{"formula": "Si at the bcc Mo Σ5 (210)[001] symmetric tilt GB", "case": "area per solute atom of 0.89 nm²", "xc": "RPBE", "remark": "only its sign in r2SCAN was checked against measurements", "ΔW_sep per solute atom (Rice-Wang), as-cleaved solute site, negative for embrittlement [eV]": -0.22}
{"formula": "substitutional Mn on the Al site at the Σ3 (112)[1-10] symmetric tilt grain boundary of CsCl-type RuAl", "case": "area per solute atom of 0.87 nm²", "xc": "r2SCAN", "remark": "not checked against measurements; the host has moments that may be an artifact", "ΔW_sep per solute atom (Rice-Wang), solute at the most stable site of either fracture surface, negative for embrittlement [eV]": 0.04, "Δ(2γ_int), solute at its most stable site on either fracture surface [J/m²]": 0.01, "E_seg^FS (substitutional in bulk RuAl → lowest-energy site on either fracture surface, negative = bound) [eV]": -0.07}